Calculated properties

At the EAM (force field) level, NiWTi₂ [P4/mmm] shows a shear modulus (Hill average) of 64.85 GPa, a Young's modulus (Hill average) of 171.7 GPa, an elastic constant C11 of 227.1 GPa, an elastic constant C12 of 131.7 GPa, an elastic constant C13 of 140.4 GPa and an elastic constant C33 of 188.9 GPa.
At the HSE06 level, the Sn_{Po} defect in La₄PoTe₃ [Pm-3m] (1 of 4 replaced) shows a density of states within about 0.4 eV of the Fermi level of 0.536 states/eV per atom.
According to PET-OMAD-S (machine-learned potential), an Au₂CuTe₄(110) slab [C2/m] (d_slab = 7.9 Å) has a surface energy of 0.44 J/m2.
According to r2SCAN, the V_{Fe} (q = 0) defect (next to 4 Fe and 8 Mn) in Fe₃Mn₅ [Cmmm] (cell size N_atoms = 32) (remark: doubtful: the cell may not be fully relaxed) has a mean outward shift of the defect site's first shell of neighbours of -0.011 Å and a largest shift of a host atom of 0.053 Å.
At the r2SCAN level, B substituting for C (site 6 of 8) in TiSi7C8 [Cm] (1 in 16) shows a lattice constant a of 21.08 Å, a lattice constant b of 3.126 Å, a lattice constant c of 5.430 Å, a mean distance from the doped site to its 4 nearest neighbours of 1.969 Å and a change in volume per atom of 1.259 %.
At the HISS level, the Hᵢ (q = 0) defect in MgCa₃Ba₄ [P4/mmm] (cell size N_atoms = 32) shows a density of states within about 0.4 eV of the Fermi level of 1.067 states/eV per atom.
According to HSE06, a neutral Sc vacancy (site 2 of 2) in Sc6Se5S [C2/m] (36-atom cell) has a density of states within about 0.4 eV of the Fermi level of 0.303 states/eV per atom.
At the rev-vdW-DF2 level, the (010) surface of La3Al4Ge2 [C2/m] (6.5 Å film) shows a density of states within about 0.2 eV of the Fermi level of 0.705 states/eV per atom.
According to HSE06, the Ge_{S} (q = 0) defect (site 5 of 7) in GeBi₄S₇ [Cm] (36 atoms per supercell, pure elements as reference) (remark: doubtful: it includes the strain energy of another functional's geometry) has a formation energy of 2.55 eV.
At the BEEF-vdW level, ZnY₃N [Cmcm] shows a density of states within about 0.4 eV of the Fermi level of 0.855 states/eV per atom.
At the HSE06 level, an Al₆Cu₂AgNi(010) slab [Cm] (d_slab = 8.2 Å) shows a calculated band gap of 0.00 eV.
At the PBEsol+D3(BJ) level, a (001)-oriented surface of strontium dioxide (SrO₂) [Immm] (d_slab = 9.7 Å) shows an ionization energy of 3.36 eV.
According to HSE06, Ge₂Si₃C₅ [Imm2] has a density of states within about 0.2 eV of the Fermi level of 0.097 states/eV per atom.
According to r²SCAN+SOC, a Pd₃Sc₂Y(110) slab [P4/mmm] (d_slab = 9.4 Å) has a work function of 3.36 eV.
According to r2SCAN, a (010) film of MgSiPAs (thickness ≈ 8 Å, indexed as {110} in the underlying tetragonal cell, Bi substituted for the outermost As) has a calculated smallest direct gap of 1.021 eV.
According to r²SCAN+SOC, the Zr_{W} defect (12-fold site) in β-wolfram (1 of 32 replaced) has a density of states within about 0.4 eV of the Fermi level of 0.409 states/eV per atom.